Simulation summary

PBEsol gives Be2Zn4S2TeSe3 (C2) a longitudinal speed of sound in a polycrystal of 4.890 km/s, a transverse speed of sound in a polycrystal of 2.655 km/s and an elastic Debye temperature of 323.8 K.

PBEsol gives Ti2Ni3Pd3 (C222) (remark: doubtful: it relaxed to a cell whose proportions differ from the given one's by over 8%) a longitudinal speed of sound in a polycrystal of 5.825 km/s, a transverse speed of sound in a polycrystal of 3.006 km/s and an elastic Debye temperature of 425.8 K.

PBEsol predicts that Ti2CuAg3 (P-6m2) has a longitudinal speed of sound in a polycrystal of 4.800 km/s, a transverse speed of sound in a polycrystal of 2.329 km/s and an elastic Debye temperature of 312.1 K.

SevenNet-l3i5 (machine-learned potential) predicts that Al7P4Sb2As (P1) has a longitudinal speed of sound in a polycrystal of 5.822 km/s, a transverse speed of sound in a polycrystal of 3.182 km/s and an elastic Debye temperature of 367.9 K.

HSE06 predicts that K3Sc3Te5Se (Cm) has a longitudinal speed of sound in a polycrystal of 3.791 km/s, a transverse speed of sound in a polycrystal of 2.212 km/s and an elastic Debye temperature of 231.3 K.

r2SCAN gives GaAl2As3 (C222_1) a longitudinal speed of sound in a polycrystal of 5.685 km/s, a transverse speed of sound in a polycrystal of 3.298 km/s and an elastic Debye temperature of 384.0 K.

PBEsol predicts that HfTaTi2N2 (Pm) has a longitudinal speed of sound in a polycrystal of 6.125 km/s, a transverse speed of sound in a polycrystal of 3.434 km/s and an elastic Debye temperature of 483.6 K.

PBEsol gives Cr2Fe (Cmcm) a longitudinal speed of sound in a polycrystal of 6.894 km/s, a transverse speed of sound in a polycrystal of 3.535 km/s and an elastic Debye temperature of 530.5 K.